Computed values

TiTaC$_{2}$ (space group R-3m) | PBEsol | average DOS within approximately ±0.2 eV of the Fermi level: 0.295 states/eV per atom | average v$_{F}$: 6.769 10⁵ m/s
rhombohedral Al4C3 (space group R-3m), neutral C vacancy (5-fold site), 28-atom cell | PBE | calculated widest band gap in the vicinity of the Fermi level: 1.055 eV | calculated HOMO-LUMO gap: 0.066 eV; vs lab value: undoped Al4C3 (R-3m): band gap 2.0 eV (approximate value)
BiSbTe3 (space group P21/m), sheet, 1 layer | PBEsol | E$_{vac}$ − E$_{CBM}$: 4.33 eV
rock-salt hafnium monocarbide(001), 7.0 Å film | PBE | average DOS within approximately ±0.2 eV of the Fermi level: 0.161 states/eV per atom